Simulation summary

NaLi2Zr3Rh3Sn3 (Imm2)
functional: r2SCAN
average volume per atom: 17 A^3/atom

BaKSb (P63/mmc)
functional: MN15
calculated band gap: 1.5 eV